- monoclinic Ni2CuPt3Nb6 (C2/m), 5 GPa: r2SCAN-L calculated E_gap 0.00 eV
- tetragonal IrRu2W (P4/mmm): MS2 average volume per atom 14.0 Å3/atom
- cubic ordered Ta0.25Nb0.75C (Pm-3m): HSE03 DOS within ~0.2 eV of EF 0.288 states/eV per atom
- orthorhombic Be4K4AsP3 (Imm2): SOGGA11 frequency of the lowest Γ-point optical mode (negative values denote imaginary frequencies) 67.14 cm^-1
- tetragonal ZnLi3 (I4/mmm): WC DOS within ~0.2 eV of EF 0.397 states/eV per atom, ⟨vF⟩ 8.222 10⁵ m/s
- Bi3SbTe4I4 (P3m1): rVV10 C33 32.05 GPa, C44 12.77 GPa, Γ-point frequency of the computational cell's topmost phonon branch 151.3 cm^-1, mixing energy relative to BiTeI and SbTeI in the P3m1 structure -0.418 meV/atom, VRH Poisson's ratio 0.278
- hexagonal gallium sesquisulfide: MS-B86bl calculated lowest direct band-gap energy E_dir 2.318 eV; vs observed: Ga2S3 (Cc): band gap 3.2 eV
- Mg3Cd3Zn2O8 (P4mm): MACE-MPA-0 (machine-learned potential) formation energy -1.78 eV atom⁻¹